Calculated properties

| Compound | Symmetry | System | Functional | Result |
|---|---|---|---|---|
| InPd3 | Pm-3m, #221 | Pt(In) center, with 25% platinum | PBEsol+DMFT | largest persistent d-electron local moment in the paramagnet 0.038 μ_B; instantaneous d-shell moment (maximum over sites) 0.683 μ_B |
| FeTaB4(11-20) surface | P6/mmm, #191 | 9.3 Å thin film | PBEsol+DMFT | largest persistent d-electron local moment in the paramagnet 0.683 μ_B; instantaneous d-shell moment (maximum over sites) 1.814 μ_B; mass enhancement m*/m 1.418 |
| GaFe3Si2 | P6/mmm, #191 | - | PBEsol+DMFT | largest persistent d-electron local moment in the paramagnet 0.972 μ_B; instantaneous d-shell moment (maximum over sites) 1.878 μ_B |
| Fe2CuAgO4 | P-6m2, #187 | Mn(Ag) center, site fraction 1/4 | PBEsol+DMFT | largest persistent d-electron local moment in the paramagnet 4.744 μ_B; instantaneous d-shell moment (maximum over sites) 4.768 μ_B |
| Co2HfSc(110) surface | P4/mmm, #123 | 6.6 Å thin film | PBEsol+DMFT | largest persistent d-electron local moment in the paramagnet 0.264 μ_B; instantaneous d-shell moment (maximum over sites) 1.460 μ_B; mass enhancement m*/m 1.369 |
| AlFe4Hf | F-43m, #216 | Hf(Al)^× center, 24-site supercell | PBEsol+DMFT | largest persistent d-electron local moment in the paramagnet 0.833 μ_B; instantaneous d-shell moment (maximum over sites) 1.936 μ_B |
| chalcopyrite CdGeP2 | I-42d | Ti substituting for Cd, 1 in 8 | PBEsol+DMFT | largest persistent d-electron local moment in the paramagnet 1.791 μ_B; instantaneous d-shell moment (maximum over sites) 2.119 μ_B |
| Mo2KO2Cl7 | C2/c, #15 | - | PBEsol+DMFT | largest persistent d-electron local moment in the paramagnet 0.919 μ_B; instantaneous d-shell moment (maximum over sites) 1.732 μ_B |
| Ba2CuNi3P8 | P-4m2 | - | PBEsol+DMFT | largest persistent d-electron local moment in the paramagnet 0.053 μ_B; instantaneous d-shell moment (maximum over sites) 0.978 μ_B; mass enhancement m*/m 1.132 |
| CrAl | Pnma | - | PBEsol+DMFT | largest persistent d-electron local moment in the paramagnet 0.214 μ_B; instantaneous d-shell moment (maximum over sites) 2.005 μ_B; mass enhancement m*/m 1.276 |
| Zn3Cd4MgS8 | Cm, #8 | Cu(Cd) center (site 3 of 4), with 12.5% copper | PBEsol+DMFT | largest persistent d-electron local moment in the paramagnet 0.010 μ_B; instantaneous d-shell moment (maximum over sites) 0.219 μ_B |
| Ruddlesden-Popper Fe2Sr3O7 | - | - | PBEsol+DMFT | largest persistent d-electron local moment in the paramagnet 3.737 μ_B; instantaneous d-shell moment (maximum over sites) 3.900 μ_B |
| VTiMnS4 | Cm, #8 | - | PBEsol+DMFT | largest persistent d-electron local moment in the paramagnet 1.876 μ_B; instantaneous d-shell moment (maximum over sites) 2.399 μ_B |
| GeS2 | Fdd2, #43 | Co(Ge) center (site 1 of 2), site fraction 1/12 | PBEsol+DMFT | largest persistent d-electron local moment in the paramagnet 1.284 μ_B; instantaneous d-shell moment (maximum over sites) 1.791 μ_B |
| Rh2Ni | Pmmn | - | PBEsol+DMFT | largest persistent d-electron local moment in the paramagnet 0.265 μ_B; instantaneous d-shell moment (maximum over sites) 1.317 μ_B; mass enhancement m*/m 1.524 |
| V2ZnMg3O8 | R-3m, #166 | - | PBEsol+DMFT | largest persistent d-electron local moment in the paramagnet 0.974 μ_B; instantaneous d-shell moment (maximum over sites) 1.532 μ_B |
| TiO2-II | - | Cu(Ti) center, site fraction 1/8 | PBEsol+DMFT | largest persistent d-electron local moment in the paramagnet 0.382 μ_B; instantaneous d-shell moment (maximum over sites) 0.986 μ_B |
| YNiAl3 | Pnma | (001) surface, 5.3 Å film | PBEsol+DMFT | largest persistent d-electron local moment in the paramagnet 0.030 μ_B; instantaneous d-shell moment (maximum over sites) 0.928 μ_B; mass enhancement m*/m 1.048 |
| BiNiLaBaO6 | Cm, #8 | P(Bi) center, site fraction 1/4 | PBEsol+DMFT | largest persistent d-electron local moment in the paramagnet 1.826 μ_B; instantaneous d-shell moment (maximum over sites) 1.880 μ_B |
| MoI3 | Pmmn | Br substituting for I (site 2 of 4), 1 in 24 | PBEsol+DMFT | largest persistent d-electron local moment in the paramagnet 2.225 μ_B; instantaneous d-shell moment (maximum over sites) 2.614 μ_B |
| SrTa4O11 | P6322 | Nb substituting for Ta (site 2 of 2), 1 in 8 | PBEsol+DMFT | largest persistent d-electron local moment in the paramagnet 0.000 μ_B; instantaneous d-shell moment (maximum over sites) 1.349 μ_B |
| Cr2Ti2HfN5 | R3m, #160 | - | PBEsol+DMFT | largest persistent d-electron local moment in the paramagnet 2.391 μ_B; instantaneous d-shell moment (maximum over sites) 2.744 μ_B |
| GaMgRu4Fe2 | P4/mmm, #123 | - | PBEsol+DMFT | largest persistent d-electron local moment in the paramagnet 2.448 μ_B; instantaneous d-shell moment (maximum over sites) 2.723 μ_B |
| InPdTi(10-10) surface | P-62m, #189 | 11.0 Å thin film | PBEsol+DMFT | largest persistent d-electron local moment in the paramagnet 0.560 μ_B; instantaneous d-shell moment (maximum over sites) 1.728 μ_B; mass enhancement m*/m 1.399 |
| AlV3 | Pm-3n, #223 | - | PBEsol+DMFT | largest persistent d-electron local moment in the paramagnet 0.475 μ_B; instantaneous d-shell moment (maximum over sites) 1.951 μ_B |
| TaMoN | P4/nmm | (110) surface, 4.3 Å film | PBEsol+DMFT | largest persistent d-electron local moment in the paramagnet 0.104 μ_B; instantaneous d-shell moment (maximum over sites) 1.754 μ_B; mass enhancement m*/m 1.058 |
| ilmenite-type MgGeO3 | - | Ru(Ge) center, with 25% ruthenium | PBEsol+DMFT | largest persistent d-electron local moment in the paramagnet 1.754 μ_B; instantaneous d-shell moment (maximum over sites) 2.083 μ_B |
| CrMoPt2Ni12 | Cmmm | - | PBEsol+DMFT | largest persistent d-electron local moment in the paramagnet 3.217 μ_B; instantaneous d-shell moment (maximum over sites) 3.563 μ_B |
| ZnCo6Ti5 | Immm, #71 | - | PBEsol+DMFT | largest persistent d-electron local moment in the paramagnet 0.358 μ_B; instantaneous d-shell moment (maximum over sites) 1.624 μ_B; mass enhancement m*/m 1.532 |
| half-Heusler TiPtGe | F-43m | Bi substituting for Pt, 25% Bi | PBEsol+DMFT | largest persistent d-electron local moment in the paramagnet 0.418 μ_B; instantaneous d-shell moment (maximum over sites) 1.625 μ_B |
| Al3Co4Fe(110) surface | P4/mmm, #123 | 4.0 Å thin film | PBEsol+DMFT | largest persistent d-electron local moment in the paramagnet 2.418 μ_B; instantaneous d-shell moment (maximum over sites) 2.679 μ_B |
| Ca2CrPO7 | Cm | neutral Ca vacancy, 33-atom cell | PBEsol+DMFT | largest persistent d-electron local moment in the paramagnet 0.923 μ_B; instantaneous d-shell moment (maximum over sites) 1.794 μ_B |